At the PBEsol ΔSCF on HSE06+D3(BJ) geometries level, a Hf atom (bonded to 7 O at 2.02 to 2.29 Å; 2.1 Å from the defect's centre; 2.3 Å into the amorphous HfO2 from the interface) at an O dangling bond (backed by one Hf) (charge +1; 0.3 Å into the amorphous HfO2 from the interface) in a stack of amorphous HfO2 on monolayer WSe2 (remark: atoms' shifts narrowly missed their lab check; one small model of the interface; includes a wider rearrangement of the stack; atoms move off their sites; the frozen core made Hf's shifts 21% too large in test molecules) shows a core-level Hf 4f binding-energy shift (relative to the same atom without the defect) of 0.72 eV, an initial-state part of the Hf 4f shift (relative to the same atom without the defect) of 0.99 eV and a final-state (screening) part of the Hf 4f shift (relative to the same atom without the defect) of -0.27 eV.
According to r²SCAN ΔSCF, La on Hf's site next to a vacancy of O in HfZrO4 (Pc) (polar orthorhombic phase, Hf and Zr in alternate (001) planes, charge -1, on the O site with 2 Hf at 2.04 to 2.13 Å and 1 Zr at 2.17 Å, atom: Hf with 6 O at 2.03 to 2.24 Å, 2.2 Å from the defect) (remark: such values missed their lab check, which had only other elements; the frozen core may make Hf's shifts 10 to 20% too large) has a core-level Hf 4f binding-energy shift (relative to the perfect crystal) of -0.84 eV, an initial-state part of the Hf 4f shift (relative to the perfect crystal) of -0.34 eV and a final-state (screening) part of the Hf 4f shift (relative to the perfect crystal) of -0.50 eV.
At the PBEsol ΔSCF on HSE06 geometries level, a Hf atom (bonded to 7 O at 2.02 to 2.50 Å and 1 Cl at 2.52 Å; bonded to the added Cl; 0.7 Å into the orthorhombic Hf0.5Zr0.5O2 from the interface) at an O vacancy with added Cl (charge +1; 0.6 Å into the orthorhombic Hf0.5Zr0.5O2 from the interface) in a stack of orthorhombic-phase (100) Hf0.5Zr0.5O2 on top of a-SiO2 (remark: atoms' shifts narrowly missed their lab check; one small model of the interface; the alloy is an ordered stand-in; the frozen core made Hf's shifts 21% too large in test molecules) shows a core-level Hf 4f binding-energy shift (relative to the mean line inside the orthorhombic Hf0.5Zr0.5O2 without the defect) of 0.80 eV, an initial-state part of the Hf 4f shift (relative to the mean line inside the orthorhombic Hf0.5Zr0.5O2 without the defect) of 0.75 eV and a final-state (screening) part of the Hf 4f shift (relative to the mean line inside the orthorhombic Hf0.5Zr0.5O2 without the defect) of 0.05 eV.
According to r²SCAN ΔSCF, the Si–Hf complex (Si(Al)–Hf(Al)) in α-aluminum oxide (R-3c, No. 167) (charge -2, atom: Hf with 6 O at 1.98 to 2.24 Å, part of the defect) (remark: such values missed their lab check, which had only other elements; the frozen core may make Hf's shifts 10 to 20% too large; less sure, as charge may have moved towards the hole) has a core-level Hf 4f binding-energy shift (relative to Hf on Al's site at charge +1) of -3.01 eV and a final-state (screening) part of the Hf 4f shift (relative to Hf on Al's site at charge +1) of -0.39 eV.
According to r²SCAN ΔSCF on HSE06 geometries, a Hf atom (bonded to 4 O at 1.95 to 2.24 Å and 1 Hf at 3.16 Å; 1.7 Å from the defect's centre; 1.0 Å into the monoclinic HfO2 from the interface) at an O vacancy (charge -1; spin moment 1 μB; 0.8 Å into the monoclinic HfO2 from the interface) in a stack of m-HfO2(001) on a-SiO2 (remark: atoms' shifts narrowly missed their lab check; one small model of the interface; the mean of any spin-split line; includes a move of the unpaired electrons, which photoemission may not show; the frozen core made Hf's shifts 21% too large in test molecules) has a core-level Hf 4f binding-energy shift (relative to the same atom without the defect) of -1.40 eV.
At the PBEsol ΔSCF on HSE06 geometries level, a Hf atom (bonded to 6 O at 2.03 to 2.27 Å; 2.2 Å from the defect's centre; 3.2 Å into the amorphous HfO2 from the SiO2/HfO2 interface nearest the channel's upper face) at an O vacancy (charge +2; 2.9 Å into the amorphous HfO2 from the SiO2/HfO2 interface nearest the channel's upper face) in a stack of HfO2/SiO2 on Si(110) (remark: atoms' shifts narrowly missed their lab check; one small model of the interface; atoms move off their sites; the defect has rebonded away from its first site; without the defect, a final state kept from drawing electrons into an empty level; a final state kept from drawing electrons into an empty level; the frozen core made Hf's shifts 21% too large in test molecules) shows a core-level Hf 4f binding-energy shift (relative to the same atom without the defect) of 0.55 eV, an initial-state part of the Hf 4f shift (relative to the same atom without the defect) of 0.62 eV and a final-state (screening) part of the Hf 4f shift (relative to the same atom without the defect) of -0.07 eV.
According to PBEsol ΔSCF on HSE06+D3(BJ) geometries, a Hf atom (bonded to 6 O at 2.05 to 2.23 Å; 2.4 Å from the defect's centre; 5.6 Å into the amorphous HfO2 from the interface) at an O vacancy (charge +2; 6.2 Å into the amorphous HfO2 from the interface) in a stack of amorphous HfO2 on monolayer WS2 (remark: atoms' shifts narrowly missed their lab check; one small model of the interface; includes a wider rearrangement of the stack; the frozen core made Hf's shifts 21% too large in test molecules) has a core-level Hf 4f binding-energy shift (relative to the same atom without the defect) of 0.69 eV, an initial-state part of the Hf 4f shift (relative to the same atom without the defect) of 0.73 eV and a final-state (screening) part of the Hf 4f shift (relative to the same atom without the defect) of -0.04 eV.
At the PBEsol ΔSCF on r²SCAN geometries level, a Hf atom (bonded to 6 O at 1.99 to 2.27 Å; 3.4 Å from the defect's centre; 3.5 Å into the monoclinic HfO2(010) from the electrode's outer plane) at La on Hf's site (2.8 Å into the monoclinic HfO2(010) from the electrode's outer plane) in a stack of MIM structure with a monoclinic HfO2(010) dielectric, TiN(001) electrodes and 3.7 × 10¹⁴ cm⁻² of excess O (remark: atoms' shifts narrowly missed their lab check; one small model of the interface; the shift's zero is unsure by a few tenths of an eV; the frozen core made Hf's shifts 21% too large in test molecules) shows a core-level Hf 4f binding-energy shift (relative to the mean line 3 to 5.5 Å from the metal in the monoclinic HfO2(010) without the defect) of -0.60 eV, an initial-state part of the Hf 4f shift (relative to the mean line 3 to 5.5 Å from the metal in the monoclinic HfO2(010) without the defect) of -0.61 eV and a final-state (screening) part of the Hf 4f shift (relative to the mean line 3 to 5.5 Å from the metal in the monoclinic HfO2(010) without the defect) of 0.01 eV.